| formula | symmetry | case | functional | remark | result |
|---|---|---|---|---|---|
| ZrPt2S2Te4 | P3m1 | +2.25% biaxial strain in the (0001) plane | HISS | - | density of states within about 0.2 eV of the Fermi level 0.267 states/eV per atom |
| W2SeSTe2 | P1 | - | SCAN | - | hole mass (harmonic mean over directions) 1.178 m_e |
| ZnFeP$_2$O$_7$ | #1 | - | GAM | doubtful: the cell and its end members may not have kept one structure | energy of mixing from Fe2P2O7 and Zn2P2O7 in the C2/m structure -10.29 meV/atom |
| ZrS2 | P63mc | -3% biaxial strain in the (0001) plane | BEEF-vdW | - | volume 24 Å³ per atom |
| Ba$_2$CuAgCd$_2$S$_5$ | #8 | biaxially strained by +0.75% in the (001) plane | DFT-HSE06 | - | theoretical band gap 2.0 eV |
| Na$_2$LiAg$_3$C$_6$ | #155 | +2.25% axial strain in the [11$\bar{2}$0] direction | DFT-HSE06 | - | theoretical smallest direct gap 3.456 eV |
| TaNbGe | #69 | -1% axial strain in the [001] direction | SevenNet-0 (machine-learned potential) | - | volume 17 Å³ per atom |
| Mg$_6$TeS$_5$ | #6 | - | r²SCAN+D3(BJ) | doubtful: it includes the strain energy of another functional's geometry | energy of mixing from MgS and MgTe in the R3m structure 35.89 meV/atom |